First-principles data

The etch step *GaF + HCl(g) → *GaF-Cl + H (on 1 N) (HCl splitting its H-Cl bond) on GaN(10-10) surface with one terminal Ga-F bond per top-layer Ga and one terminal N-H bond per top-layer N (computational cell spanning 0.99 nm² in the surface plane) was studied in r2SCAN+rVV10, where its Ga-Cl distance at the transition state (a bond that the reaction forms) equals 2.67 Å, its scissile Cl–H bond length in the transition structure equals 1.62 Å and its lower bound on the imaginary frequency of the transition state equals 1012 cm⁻¹.